DFT-r2SCAN run on zinc-blende InP [F-43m], Be on In's site next to Mg on In's site, charge 0, atom: P with 1 Be at 2.21 Å, 1 P at 2.26 Å and 2 In at 2.62 Å, 2.2 Å from the defect finished: Bader charge of P (ground state) = -0.80 e, change in the Bader charge of P (from the perfect crystal) = 0.02 e
DFT-r2SCAN run on 4H-SiC [P63mc], P on C's site next to Ti on Si's site, 4H polytype, charge +1, on the C site with 4 Si at 1.89 Å and the Si site with 4 C at 1.88 to 1.89 Å, atom: P with 3 Si at 2.16 Å and 1 Ti at 2.39 Å, part of the defect finished: Bader charge of P (ground state) = -1.81 e